optB88-vdW//rev-vdW-DF2 predicts that the surface reaction CH₃C(O)CHCCH₂(ads) + O(ads) → CH₃C(O)CHCCH(ads) + OH(ads) on Mo(321) (remark: the same calculation in rev-vdW-DF2 missed its lab check) has an activation barrier with respect to the separately adsorbed reactants of 1.26 eV.
rev-vdW-DF2 gives the Langmuir–Hinshelwood step RuF₅* + AlH₃* → AlH₃F* + RuF₄* on Ru(0001) (remark: this method missed its lab check) an activation barrier with respect to the separately adsorbed reactants of 0.21 eV.
optB88-vdW//rev-vdW-DF2 gives oxygen-assisted abstraction Rh(CH₂CHCH₂)₃* + O* → Rh(CH₂CHCH₂)₂(CH₂CHCH)* + OH* on Rh(111) precovered with 10.2 O per nm² (1.57 nm² of surface per periodic cell) (remark: the same calculation in rev-vdW-DF2 missed its lab check on clean surfaces' barriers) an activation barrier with respect to the separately adsorbed reactants of 1.63 eV.
r²SCAN+rVV10//rev-vdW-DF2 gives the reaction Ir(Me-amd)(CO)2* + O* → Ir(CO)2* + CH3NC(CH3)(O)NCH3* on Ir(111) (Me-amd: N,N'-dimethylacetamidinate) (remark: the same calculation in rev-vdW-DF2 missed its lab check; only an estimate, as no saddle converged; further bonds break past the saddle) an activation barrier with respect to the separately adsorbed reactants of 1.51 eV.